Task: estimate the hybrid DFT (HSE06) result for the (001) surface of Pt6Cu5As (space group Immm) (17.6 Å film).
Answer: work function 5.05 eV

Q: What does DFT (LDA) give for Ag₂Al₇Mg₃ (space group R-3m, rhombohedral)?
A: The density of states within about 0.4 eV of the Fermi level is 0.337 states/eV per atom.

Q: What does hybrid DFT (HSE06) give for Cl on the Te site (site 3 of 6) in Cd₂MgTe₆Zn₃ (space group Pmm2, orthorhombic) (1/12 substitution) (remark: doubtful: this method may have relaxed the cell to another structure than the given one)?
A: The calculated widest gap near the Fermi level is 0.667 eV.

Task: estimate the DFT-PBEsol result for CoPt₂W (space group I4/mmm, tetragonal).
Answer: elastic constant C12 250.4 GPa, elastic constant C13 240.9 GPa, elastic constant C33 445.9 GPa, elastic constant C44 176.0 GPa, largest spin moment on one atom 0.602 μB and Poisson's ratio (Hill average) 0.300

Task: estimate the PET-OMat-S (machine-learned potential) result for As on the Ge site in C38-type manganese aluminum germanide (1/8 substitution).
Answer: substitution energy -0.01 eV

Task: estimate the MACE-MPA-0 (machine-learned potential) result for Re on the Mn site in Co₄MnY (space group F-43m, cubic) (1/4 substitution).
Answer: substitution energy 0.99 eV

Task: estimate the hybrid DFT (HSE06) result for a (10-10)-oriented Ge₃La₂Zn₆ surface (space group P-62m, hexagonal) (13.2 Å thick film).
Answer: calculated band gap 0.00 eV

Q: What does DFT (r2SCAN) give for Sn on the Cu site in AsCu₃S₄ (space group P-43m, cubic) (1/12 substitution)?
A: The lattice constant a is 5.353 Å, the mean distance from the doped site to its 4 nearest neighbours is 2.420 Å and the change in volume per atom is 5.454 %.

Task: estimate the DFT-PBEsol result for Pd₄Si (space group Fdd2, orthorhombic).
Answer: lattice constant a 9.336 Å, lattice constant b 10.79 Å and lattice constant c 5.897 Å

Q: What does hybrid DFT (HSE06) give for Ba on the Eu site in EuInPt₄ (space group F-43m, cubic) (1/4 substitution)?
A: The density of states within about 0.4 eV of the Fermi level is 0.388 states/eV per atom, the spin polarisation near the Fermi level is 24.57 %, the net spin moment of the cell is 20.75 μB and the largest spin moment on one atom is 6.886 μB.

Q: What does HSEsol give for NaAcPb2S4 (space group I4/mmm)?
A: The calculated smallest direct gap is 1.316 eV and the hole mass (harmonic mean over directions) is 0.158 m_e.

Q: What does DFT-PBEsol give for the (010) surface of Sc6ZnAl5 (space group Cmmm) (7.1 Å film)?
A: The surface energy is 1.52 J/m².

Task: estimate the DFT (r2SCAN) result for CaIrFeGe2 (space group I-4m2).
Answer: net moment 0.35 μB per atom

Task: estimate the r2SCAN+D4 result for a (010)-oriented ordered Cd₀.₇₅Hg₀.₂₅S₀.₇₅Se₀.₂₅ surface (space group Cm, monoclinic) (10.4 Å thick film) (remark: doubtful: it includes the strain energy of another functional's geometry).
Answer: surface energy 0.43 J/m²

Q: What does DFT (r2SCAN) give for Zn3BPO7 (space group Cm)?
A: The energy of formation is -2.15 eV per atom.

Q: What does DFT (LDA) give for a (110) thin film of IrRh₄ (t_film ≈ 8 Å, surface ∥ parent {210}_cubic, outermost Rh → Pt)?
A: The work function is 5.40 eV.

Task: estimate the r2SCAN+D3(BJ) result for monoclinic vanadium ditelluride (space group C2/m, monoclinic).
Answer: net moment 0.48 μB per atom

Task: estimate the MS1 result for a neutral vacancy on the Pt sublattice in Ga₂PtZr₂ (space group P4/mbm, tetragonal) (30 atoms per supercell).
Answer: density of states within about 0.4 eV of the Fermi level 0.478 states/eV per atom

Q: What does HISS give for the (001) surface of V10Mn (space group C2/m) (9.7 Å film) (remark: doubtful: it includes the strain energy of another functional's geometry)?
A: The surface energy is 2.86 J/m².

Q: What does HISS give for a (110)-oriented Ba₅GaZn₄ surface (space group P4/mmm, tetragonal) (11.3 Å thick film) (remark: doubtful: it includes the strain energy of another functional's geometry)?
A: The surface energy is 0.42 J/m².

Task: estimate the DFT-PBEsol result for a (11-20)-oriented Pd₃Sc₂Sn₂ surface (space group R3m, rhombohedral) (6.8 Å thick film).
Answer: surface energy 1.34 J/m²

Task: estimate the hybrid DFT (HSE06) result for a (100)-oriented MnSn₂Te₄ surface (space group C2/m, monoclinic) (13.5 Å thick film).
Answer: density of states within about 0.2 eV of the Fermi level 0.297 states/eV per atom, spin polarisation near the Fermi level 22.20 % and largest spin moment on one atom 4.322 μB

Task: estimate the DFT (r2SCAN) result for a neutral vacancy on the Hf sublattice in HfMoNiTi (space group P4mm, tetragonal) (32-atom supercell, referenced to the pure elements).
Answer: defect formation energy 3.69 eV

Task: estimate the MACE-MPA-0 (machine-learned potential) result for NiSi₃Zr₃ (space group C2/m, monoclinic).
Answer: bulk modulus 149 GPa